Computed values

## low-density amorphous InGaZnO4 (5.53 g/cm³), O atom (of a hydroxyl; neighbours Ga at 1.89 Å (which has 4 O), In at 2.16 Å (6 O); H at 1.010 Å; 1.01 Å from the defect) at interstitial H (charge -1; as a hydroxyl; nearest metals Ga at 2.3 Å, Zn at 2.6 Å, In at 2.8 Å, In at 2.8 Å and Zn at 2.9 Å)
LAK on r²SCAN geometries results
remark: such values missed their lab check; a learned potential made the glass; it may ionize in a larger cell; metals trap two of the electrons, and in HSE06 such forms are almost never as stable as charge +1; includes a lasting rearrangement of the glass
¹⁷O quadrupolar coupling constant C_Q: 5.93 MHz
EFG asymmetry parameter η: 0.50

## aqueous-phase silicon–germanium bond oxidation of Si(OSiH3)3-GeH3 (a model cluster for SiGe covered by its native oxide) with H2O2 as the oxidant, with 3 extra water molecules treated explicitly, 1 mol L⁻¹ etchant, oxidation via a multistep mechanism
ωB97M-V/SMD//B3LYP-D4 results
remark: this method missed its lab check; the change with temperature is unreliable; ωB97M-V's barriers for Ge and SiGe are far above those from measured etch rates
Gibbs free energy of activation ΔG‡ at 80 °C for the greatest climb from the reactants or any previously reached minimum: 119.1 kJ mol⁻¹
log10 k (Eyring, per bond, k in s⁻¹, 80 °C, 1 M etchant): -4.8

## zincblende InP, indium–phosphorus divacancy, charge -1, spin 1/2, about C3v symmetry, nucleus: In with 4 P at 2.55 to 2.58 Å, 4.06 Å from the atom with the most spin, mean of 3 alike
DFT-HSE06 results
remark: this charge is never the stable one; the isotropic part lacks core polarization
A(¹¹⁵In) principal value (smallest in magnitude): 48.9 MHz
principal ¹¹⁵In hyperfine coupling constant of intermediate magnitude: 50.0 MHz
¹¹⁵In hyperfine A-tensor eigenvalue with the largest absolute value: 60.3 MHz

## OH⁻ + TiF2 fragmentation channel in DEA to gaseous TiF2(OH)
PBE0-D3(BJ)//ωB97X-D3(BJ) results
remark: not checked against measurements
thermochemical threshold Eth(0 K): 3.47 eV

## dissociation of adsorbed Ru(cyclo[CH2CHCHCHCHCH]) into Ru* and cyclo[CH2CHCHCHCHCH]* on Ru(0001)
harmonic transition-state theory on optB88-vdW//rev-vdW-DF2 results
remark: the same calculation in rev-vdW-DF2 missed its lab check on barriers; the path may rise further; only an estimate, as no saddle converged
200 °C forward rate constant, log10(k/s⁻¹): 3.8
300 °C forward rate constant, log10(k/s⁻¹): 5.3
400 °C forward rate constant, log10(k/s⁻¹): 6.3
log10 kb (s⁻¹ per site, unit coverages) at 300 °C: 1.3

## Mg:ZrO2 in the antipolar Pbca phase, 3.12 cation% Mg, with compensating V_O on 1.56% of O sites, lattice-matched to the polar phase's (111) plane under +1% biaxial strain, own minimum-energy orientation, cation disorder from a single Zr31MgO63 SQS
r²SCAN+rVV10 results
remark: not checked against measurements
shortest axis of the pseudocubic unit cell: 5.065 Å
median of the three pseudocubic lattice parameters: 5.110 Å
long-axis lattice parameter of the pseudocubic cell: 5.286 Å

## NCHO* → NCO* + H* on Cu(111)
rev-vdW-DF2 results
remark: not checked against measurements
reaction energy E_rxn, non-interacting separate adsorbates: -0.45 eV

## aqueous [Cu(SO4)2]³⁻, linear, singlet, ligand bound by 2 sulfuryl O; ligand, in any protonation state: sulfate
ωB97M-V/SMD//B3LYP-D4 with no outer waters results
Wiberg bond order from Cu to the ligand's sulfuryl O: 0.24

## vacancy of S in free-standing monolayer MoSSe (Janus 2H)
DFT-HSE06 results
remark: a charge is only barely stable
most stable charge state for EF at midgap: 0.00 e
maximum stable defect charge q_max: 1 e
most negative thermodynamically stable charge: -1 e

## 4H-SiC(0001), with one H on each top Si atom, etch step (*C)3SiH + HF(g) → (*C)3SiF + H2(g) (HF replacing H), 0.98 nm² cell
transition-state theory on HSE06-D3(BJ)//r²SCAN+rVV10 results
remark: r2SCAN+rVV10 missed its lab check on barriers; on the hexagonally stacked one of this polytype's two terraces
decadic logarithm of the barrier-crossing frequency per vacant site in s⁻¹ from the gas at 1 Torr and 25 °C: -21.4
decadic logarithm of the barrier-crossing frequency per vacant site in s⁻¹ from the gas at 1 Torr and 250 °C: -10.8
decadic logarithm of the barrier-crossing frequency per vacant site in s⁻¹ from the gas at 1 Torr and 600 °C: -5.1
log10 of the rate constant in s⁻¹ for passage from the adsorbed state through the TS at 25 °C: -14.7

## stack of monoclinic HfO2(001) between Ti3AlC(001) electrodes, int. 2
DFT-PBEsol results
remark: one small model of the interface; the same calculation in HSE06 failed its lab check on electron barriers
barrier for holes between the metal Fermi level and the oxide valence band edge: 3.57 eV

## α-AlF3(01-12) with one extra AlF3 formula unit, reaction Al* + 3 F* + Sn(acac)2(g) → AlF2(acac)(g) + SnF(acac)(g) at the added Al atom (originally bonded to 5 F), 1.92 nm² surface cell
rev-vdW-DF2//r²SCAN+rVV10 results
remark: r2SCAN+rVV10 missed its lab check on which materials etch
total reaction energy per atom removed: 1.55 eV

## amorphous oxide with a metal composition of In:Ga:Zn = 4:1:1, O atom (bonded to 3 In and 1 Zn at 2.06 to 2.33 Å), quenched structure 2, no defects
r²SCAN with semicore states results
remark: such values missed their lab check; a learned potential made the glass
¹⁷O quadrupolar coupling constant C_Q: 2.46 MHz

## SiMe3(NMe2) adsorbed on α-cristobalite SiO2(101) with 4.9 single silanols per nm², coverage 0.61 per nm², intact
RPA@PBEsol//r²SCAN+rVV10 results
remark: not checked against measurements
binding energy to the surface (negative if bound): -0.77 eV

## one Mn atom on free-standing pristine monolayer 1H-TaS2, at the transition state for passing through
rev-vdW-DF2 results
E_def of the sheet: 3.26 eV

## alpha-Al2O3, substitutional C on the Al site, charge -1, atom: C with 3 O at 1.50 Å and 1 Al at 2.10 Å, part of the defect
HSE06 ΔSCF on r²SCAN geometries results
remark: such values missed their lab check
ΔEB(C 1s) relative to C_Al (q = +1): -4.89 eV

## Ir_3 cluster on the clean RuO2(110) surface, most stable isomer lying flat on the surface
DFT-PBEsol results
remark: the slab's magnetism may be an artefact
minimum intra-cluster Ir-Ir bond length: 2.31 Å
shortest interatomic distance to O in the surface: 1.91 Å
net Bader charge of the cluster: 1.02 e
cluster-projected net spin moment, Hirshfeld scheme: 0.5 μB
adhesion energy from a single-point free-cluster reference at the supported geometry (positive if bound): 8.25 eV

## AuAl (space group P2_1/m), β = 92°
RPBE + defect scattering theory results
remark: not checked against measurements; this defect holds the excess only above a site fraction of about 4e-05 at 400 °C
residual resistivity per atomic per cent of excess Al, compensated by Al on the 2e Au site having its nearest-neighbour Al at 2.61 Å, infinite-dilution limit: 6.71 uOhm cm

## diamond cubic Si (space group Fd-3m), Y on Si's site, net spin 0 μB at charge +1 and 1 μB at charge 0
DFT-r2SCAN results
remark: such energies were too low in their lab check
photon energy of vertical emission on electron capture at charge +1, if radiative: 0.53 eV
vertical photoionization energy for hole emission from charge state +1: 0.24 eV

## β-Si3N4, substitutional Au on the Si site, total spin moment of 1 μB in the 0 charge state and 0 μB in the -1 charge state
DFT-r2SCAN results
remark: the spin is unsure; such values missed their lab check
reorganization energy in charge state 0, from the optimized geometry of charge state -1: 0.51 eV
electron–phonon coupling strength (Huang–Rhys factor) in charge state 0, from the geometry of charge state -1: 13
effective phonon energy at charge 0, 0/-1 configuration coordinate: 28 meV
reorganization energy in charge state -1, from the optimized geometry of charge state 0: 0.58 eV
electron–phonon coupling strength (Huang–Rhys factor) in charge state -1, from the geometry of charge state 0: 14
effective phonon energy at charge -1, 0/-1 configuration coordinate: 30 meV

## Ti-doped polar orthorhombic Hf0.5Zr0.5O2 (Pca2₁) with Ti on 3.12% of cation sites, stress-free, one SQS (Zr16Hf15TiO64), homogeneous switching, polar layers become spacers and spacers become polar
r²SCAN+rVV10 results
remark: not checked against measurements; another path to the same state is lower
activation barrier for ferroelectric switching: 88.6 meV per formula unit

## the reaction CH2* → CH* + H* on Mo(110)
RPBE//rev-vdW-DF2 results
Ea from the adsorbed reactant: 0.18 eV

## rhombohedral-stacked bilayer BN (Ab Bc from bottom to top), +4% in-plane biaxial strain, sites labeled bottom to top, uppercase for anions and lowercase for cations
DFT (LDA) results
remark: not checked against measurements
vdW gap d_vdW (atomic plane to atomic plane): 3.211 Å
electrostatic potential offset between vacuum plateaus (top minus bottom): 189.3 mV
rigid-layer shear (C) mode frequency: 39.9 cm⁻¹
ω_LBM (rigid layers): 83.0 cm⁻¹
difference in mean electrostatic potential at the atomic sites (upper layer minus lower): 183.7 mV

## α-PbO2-type TiO2 with 2 Sb for Ti and 2 N for O in 8 formula units, lowest arrangement found, stress-free, space group Pc
r²SCAN+rVV10 results
remark: not checked against measurements; the α-PbO2-type cell's phonons weren't tested
smallest unit-cell parameter: 4.580 Å
median of the lattice constants a, b and c: 4.975 Å
largest lattice constant: 5.549 Å
V_cell/Z: 31.61 Å3
maximum deviation of the atoms from their ideal crystallographic positions: 0.12 Å

## ZrNi4P2 (space group P42/mnm), r2SCAN structure
DFT-PBEsol results
average Fermi velocity: 2.54 ×10⁵ m/s

## zincblende GaAs (space group F-43m), substitutional Mo on the Ga site, defect charge -1, carrier-phonon scattering not included
PBEsol (partly with r²SCAN force constants) + T-matrix and Boltzmann transport results
remark: the same calculation in r2SCAN missed its lab check on dopants that give free carriers; the defect's scattering is probably a little low; the change in the bonds probably reaches beyond the atoms calculated; from a small supercell, whose images affect the defect strongly; sensitive to a small gap between the defect's levels
lattice thermal conductivity at 300 K for a defect concentration of 1 × 10¹⁷ cm⁻³: 35.9 W/(m K)
lattice thermal conductivity at 300 K for a defect concentration of 1 × 10¹⁸ cm⁻³: 35.8 W/(m K)
kL (300 K, defect conc. 1e19 cm⁻³): 34.7 W/(m K)
phononic thermal conductivity at 300 K with 1 × 10²⁰ defects per cubic centimeter: 28.1 W/(m K)
kL (300 K, defect conc. 1e21 cm⁻³): 15.3 W/(m K)

## gas-phase reaction Al(CH3)2Cp → Al(CH3) + cyclo[CH(CH3)CHCHCHCH]
rev-vdW-DF2//PBE0-D3(BJ) results
remark: not checked against measurements
reaction enthalpy ΔrH at T = 298 K: 210.8 kJ mol⁻¹

## amorphous ternary oxide containing indium and gallium in a mole ratio of 3 to 1, H on metal at an O vacancy holding one H (charge -1; with two electrons trapped on metals)
HSE06 on r²SCAN geometries results
remark: such values missed their lab check, which had only other elements; a learned potential made the glass; most sites may ionize in a larger cell; some sites include a lasting rearrangement of the glass; most sites are probably less stable than at charge +1
²H nuclear quadrupole coupling constant C_Q (mean absolute value, 9 sites): 0.073 MHz
lower end of the range of ²H C_Q magnitudes at 9 sites: 0.055 MHz
magnitude of the ²H NQCC C_Q, highest of 9 sites: 0.096 MHz
1σ scatter of absolute ²H C_Q values over 9 sites: 0.014 MHz

## Ta2Si (space group I4/mcm), randomly distributed Ta vacancies, c = 6.2/100 per lattice site, or 9% relative to Ta sites only
DFT-PBEsol results
rms displacement u_rms of atoms from their lattice sites: 0.10 Å
largest principal strain against the perfect crystal at equal volume (in any cell, uncertain by up to 2 points): 0.2 %

## scission of SiCl2CH2CHCH2* into SiClCH2CHCH2* and Cl* on the (011) face of PtSi terminated by Si (axes b < a < c)
harmonic transition-state theory on r²SCAN+rVV10//rev-vdW-DF2 results
remark: the same calculation in rev-vdW-DF2 missed its lab check on barriers
200 °C forward rate constant, log10(k/s⁻¹): 12.1
300 °C forward rate constant, log10(k/s⁻¹): 12.2
400 °C forward rate constant, log10(k/s⁻¹): 12.3
log10 kb (s⁻¹ per site, unit coverages) at 300 °C: 6.9

## amorphous form of Ga2O3, O atom (bonded to 3 Ga; 3.88 Å from the defect) at interstitial H (charge +1; as a hydroxyl; nearest metals Ga at 2.4 Å, Ga at 2.5 Å, Ga at 2.6 Å, Ga at 2.7 Å and Ga at 3.2 Å)
DFT-r2SCAN results
remark: such values missed their lab check; a learned potential made the glass
¹⁷O quadrupolar coupling constant C_Q: 5.75 MHz
EFG asymmetry parameter η: 0.47

## free-standing (001) slab of tetragonal (P42/nmc) HfO2 with 2 cation layers, Miller indices refer to a 3.6 × 3.6 × 5.2 Å cell, 2 O per 25 Å² cell on each surface replaced by 2 F each
r²SCAN+rVV10 results
remark: not checked against measurements; the film left that phase as it relaxed, and what it became depends on the search; the bare film was held to its symmetry
reaction energy relative to the bare film per O replaced by 2 F, consuming HF and releasing H2O (negative if favorable): -2.433 eV